First-principles data

Fr2NaBiBr6 [Fm-3m] by HSEsol → magnetic moment 0.0 μB/atom
monoclinic Nb₆Mn₆BeSi₃As₂ [P2₁/m] by DFT-r2SCAN (remark: the magnetic order is undecided) → magnetic moment 0.7 μB/atom
monoclinic Cu₅Sc₂AlF₂₄ [P2/m] by r2SCAN+U → magnetic moment 0.0 μB/atom
CeOsIr [Imma] by DFT-r2SCAN → magnetic moment 0.0 μB/atom
hexagonal Zr₂FeN [P6₃/mmc] by DFT-PBEsol → magnetic moment 0.2 μB/atom
trigonal WSeF₂ [P3] by r2SCAN+U+rVV10 (remark: the magnetic order is undecided) → magnetic moment 0.1 μB/atom
monoclinic LiCoBr₂F [C2/m] by r2SCAN+U (remark: the magnetic order is undecided) → magnetic moment 0.1 μB/atom
monoclinic nitrogen(IV) oxide (NO₂) [P2₁/m] by rev-vdW-DF2 → magnetic moment 0.0 μB/atom
triclinic Cu₃Nb₂O₈ [P1̄] by r2SCAN+U → magnetic moment 0.0 μB/atom
monoclinic ZnCr₂(PO₄)₂ [C2/c] by r2SCAN+U → magnetic moment 0.0 μB/atom
monoclinic MnRhZrO₅ [P2₁/c] by r2SCAN+U → magnetic moment 0.0 μB/atom
Ni6Zn5Al [P2/m] by DFT-r2SCAN → magnetic moment 0.0 μB/atom
orthorhombic Ta₃Fe₃Co₃ZnAl₂ [Imm2] by DFT-r2SCAN → magnetic moment 0.0 μB/atom
monoclinic K₄CuSb₃ [P2₁] by DFT-r2SCAN → magnetic moment 0.0 μB/atom
triclinic SrAg₂SnO₄ [P1̄] by DFT-r2SCAN → magnetic moment 0.0 μB/atom
Ni3IrO5 [Cmcm] by r2SCAN+U (remark: the magnetic order is undecided) → magnetic moment 0.0 μB/atom